DFT results

| Compound | Case | Functional | Internuclear distance of the scissile Si–H bond to the leaving group [Å] |
|---|---|---|---|
| the second intermediate in the aqueous oxidation of the Si-H bond of SiF3-H by H2O2 with NH3 | 3 further explicit waters, etchant at 1 mol/L, its parts already together, multistep oxidation; at this point: adduct | B3LYP-D4/C-PCM | 1.490 |